NaLi2MoO4 in I-42m by r2SCAN+rVV10 → maximum spin magnetic moment on a single atom 0.736 μ_B
NbNi4 in I4/m by DFT (PBEsol) → single-crystal elastic constant C33 302.1 GPa, single-crystal elastic constant C44 118.8 GPa, Poisson's ratio (Voigt–Reuss–Hill average) 0.342, polycrystalline longitudinal sound velocity 6.026 km s⁻¹, transverse wave speed cT in a polycrystalline solid 2.951 km s⁻¹, Debye temperature from elastic wave velocities 435.6 K
stannic sulfide in P21/c by DFT (r2SCAN) → density 3.467 g/cm^3, average nearest-neighbor distance 2.415 Å, lattice constant a 8.235 Å, unit-cell edge length b 8.954 Å, lattice constant c 14.78 Å, conventional-cell β 105.4 degrees [expt.: SnS2 (berndtite, P-3m1): density = 4.5 g/cm³ (synthetic)]
C6H10ClNO2 in P-1 by DFT (LDA) (remark: doubtful: it includes the strain energy of another functional's geometry) → E_f -0.52 eV/atom
bismuth orthotantalate in I41/amd by DFT (r2SCAN) → single-crystal elastic constant C13 89.01 GPa, single-crystal elastic constant C33 237.9 GPa, single-crystal elastic constant C44 27.07 GPa, Poisson's ratio (Voigt–Reuss–Hill average) 0.372, polycrystalline longitudinal sound velocity 4.693 km s⁻¹, transverse wave speed cT in a polycrystalline solid 2.119 km s⁻¹
HfMoSi in P-62m by DFT (LDA) → electronic density of states near the Fermi level (within about 0.2 eV) 1.027 states/eV per atom
Mg2Y3 in P4/mmm by optB88-vdW → E_f -0.07 eV/atom
LaSH in P-6m2 by hybrid DFT (HSE06) → computed direct band gap 3.357 eV